compound & system & theory & largest carbon–nickel–oxygen bond angle [deg] \\
\hline
gaseous Ni(CO)3(OH2) & name: aquatricarbonylnickel & ωB97X-D3(BJ) & 104 \\